Computed values

Calculations on the reaction O-SiMe2(NMe2)* + H2O → O-SiMe2(OH)* + HNMe2 (co-reactant's ligand exchange; following O-H* + SiMe2(NMe2)2 → O-SiMe2(NMe2)* + HNMe2; the grafted Si is bonded to one O of the surface) on hydroxylated monoclinic HfO2(-111), with 2.3 terminal OH and 2.3 bridging OH per nm² (1.31 nm² cell) with r2SCAN+rVV10 yield a Si-O distance at the transition state (a bond that the reaction forms) of 2.17 Å, a H-O distance at the transition state (a bond that the reaction forms) of 1.28 Å, a H-N distance at the transition state (a bond that the reaction forms) of 1.09 Å, a O-H distance at the transition state (a bond that the reaction breaks, shorter of two) of 1.15 Å, a O-H distance at the transition state (a bond that the reaction breaks, longer of two) of 1.52 Å and a Hf-N distance at the transition state (a bond that the reaction breaks) of 4.30 Å.
Calculations on the etch step (*N)3SiF + H2O(g) → (*N)2SiF(OH) + *NH (H2O breaking the Si-N back bond) on a-Si3N4 (4.3 F nm⁻², 4.3 NH nm⁻²) (fourfold-coordinated Si, initially 1.58 Å from F and 1.73/1.77/1.80 Å from its N neighbors, 1.80 Å bond dissociates, 1.16 nm² simulation cell) with r2SCAN+rVV10 (remark: one patch of a glass that a learned potential made; one site of one small amorphous model; the surface is metastable, as it has a lower form) yield a Si-O distance at the transition state (a bond that the reaction forms) of 1.83 Å, a N-H distance at the transition state (a bond that the reaction forms) of 1.62 Å, a O-H distance at the transition state (a bond that the reaction breaks) of 1.02 Å, a Si-N distance at the transition state (a bond that the reaction breaks) of 2.34 Å and a lower bound on the transition state's imaginary frequency of 210 cm-1.
Calculations on the reaction O-H* + SiMe3Cl + NMe3 → O-SiMe3* + NMe3·HCl (first ligand exchange) on α-cristobalite SiO2(101) with 4.9 single silanols per nm² (1.63 nm² cell) with r2SCAN+rVV10 (remark: the relay never takes the proton) yield a Si-O distance at the transition state (a bond that the reaction forms) of 2.02 Å, a O-H distance at the transition state (a bond that the reaction breaks) of 0.99 Å, a Si-Cl distance at the transition state (a bond that the reaction breaks) of 2.64 Å and a lower bound on the transition state's imaginary frequency of 155 cm-1.
With r2SCAN+rVV10, we obtain for the etch step (*Ge)(*GeH)(*Si)Si(OH) + H2O(g) + H2O(g) → (*Ge)(*GeH)Si(OH)2 + *SiH + H2O(g) (H2O breaking the Si-Si back bond, with a second H2O as the proton's relay) on (100)-oriented Si0.5Ge0.5 with a 2×1 surface whose dimer atoms each carry one H (Si site with initial bond lengths Si–O 1.66 Å, Si–Si 2.36 Å, Si–Ge 2.41 and 2.47 Å, cleavage of the 2.36 Å bond, 1.22 nm² surface cell) (remark: one random arrangement of the alloy) a Si-O distance at the transition state (a bond that the reaction forms) of 1.71 Å, a O-H distance at the transition state (a bond that the reaction forms) of 1.04 Å, a Si-H distance at the transition state (a bond that the reaction forms) of 1.92 Å, a O-H distance at the transition state (a bond that the reaction breaks, shorter of two) of 1.13 Å, a O-H distance at the transition state (a bond that the reaction breaks, longer of two) of 1.44 Å and a Si-Si distance at the transition state (a bond that the reaction breaks) of 3.48 Å.
Calculations on the etch step (*Si)2(*SiH)SiH + H2O(g) + H2O(g) → (*Si)(*SiH)SiH(OH) + *SiH + H2O(g) (H2O breaking the Si-Si back bond, with a second H2O as the proton's relay) on (2×1)-reconstructed Si(100) carrying one H on every dimer atom (surface unit cell of 1.18 nm²) with r2SCAN+rVV10 yield a Si-O distance at the transition state (a bond that the reaction forms) of 1.72 Å, a O-H distance at the transition state (a bond that the reaction forms) of 1.03 Å, a Si-H distance at the transition state (a bond that the reaction forms) of 1.87 Å, a O-H distance at the transition state (a bond that the reaction breaks, shorter of two) of 1.16 Å, a O-H distance at the transition state (a bond that the reaction breaks, longer of two) of 1.48 Å and a Si-Si distance at the transition state (a bond that the reaction breaks) of 3.24 Å.
With r2SCAN+rVV10, we obtain for the reaction SiMe2(nBu)(NMe2) → SiMe2(nBu)* + NMe2* (SiMe2(nBu)(NMe2) = butyl(dimethylamino)dimethylsilane) on a-Al2O3 (7.2 OH/nm²) (2.22 nm² surface unit cell) (remark: one patch of a glass that a learned potential made; the slab has a lower form) a Si-O distance at the transition state (a bond that the reaction forms) of 1.87 Å, a N-Al distance at the transition state (a bond that the reaction forms) of 1.86 Å, a Si-N distance at the transition state (a bond that the reaction breaks) of 2.74 Å and a lower bound on the transition state's imaginary frequency of 104 cm-1.
With r2SCAN+rVV10, we obtain for the etch step (*C)3Si(OH) + H2O(g) → (*C)2Si(OH)2 + *CH (H2O breaking the Si-C back bond) on 4H-SiC(0001) with a monolayer of OH (one on each top-layer Si) (0.98 nm² supercell) (remark: on the hexagonally stacked one of this polytype's two terraces; the saddle covers only a later part of the step) a Si-O distance at the transition state (a bond that the reaction forms) of 1.74 Å, a C-H distance at the transition state (a bond that the reaction forms) of 1.43 Å, a O-H distance at the transition state (a bond that the reaction breaks) of 1.11 Å, a Si-C distance at the transition state (a bond that the reaction breaks) of 2.65 Å and a lower bound on the transition state's imaginary frequency of 771 cm-1.
With r2SCAN+rVV10, we obtain for the reaction APTES → Si(OEt)2(C3H8N)* + OEt* (APTES = (3-aminopropyl)triethoxysilane) on bare (100) face of TiN (1.16 nm² surface unit cell) (remark: crowded by its periodic images) a Si-O distance at the transition state (a bond that the reaction breaks) of 2.38 Å, a lower bound on the transition state's imaginary frequency of 62 cm-1 and a zero-point correction to the transition-state energy (relative to the separated reactants) of -0.01 eV.
With r2SCAN+rVV10, we obtain for the reaction SiMe3(NMe2) → SiMe3* + NMe2* (dissociative adsorption) on bare bixbyite In2O3(111) (surface cell area 1.78 nm²) a Si-O distance at the transition state (a bond that the reaction forms) of 1.83 Å, a N-In distance at the transition state (a bond that the reaction forms) of 2.18 Å, a Si-N distance at the transition state (a bond that the reaction breaks) of 2.34 Å and a lower bound on the transition state's imaginary frequency of 134 cm-1.
With r2SCAN+rVV10, we obtain for the reaction SiMe3(NMe2) → SiMe3* + NMe2* (SiMe3(NMe2) = (dimethylamino)trimethylsilane) on a-TiO2 (4.1 OH/nm²) (1.46 nm² surface unit cell) (remark: one patch of a glass that a learned potential made) a Si-O distance at the transition state (a bond that the reaction forms) of 1.89 Å, a N-Ti distance at the transition state (a bond that the reaction forms) of 2.14 Å, a Si-N distance at the transition state (a bond that the reaction breaks) of 2.06 Å and a lower bound on the transition state's imaginary frequency of 54 cm-1.
Calculations on the reaction SiMe3(NMe2) → SiMe3* + NMe2* (with further changes of bonds; SiMe3(NMe2) = (dimethylamino)trimethylsilane) on hydroxylated (0001) face of hexagonal La2O3 at an areal OH density of 10.0 nm⁻² (1.20 nm² surface unit cell) with r2SCAN+rVV10 (remark: the slab has a lower form; the surface has many forms, and lower ones may exist) yield a Si-O distance at the transition state (a bond that the reaction forms) of 1.88 Å, a N-La distance at the transition state (a bond that the reaction forms) of 3.43 Å, a Si-N distance at the transition state (a bond that the reaction breaks) of 2.00 Å and a lower bound on the transition state's imaginary frequency of 48 cm-1.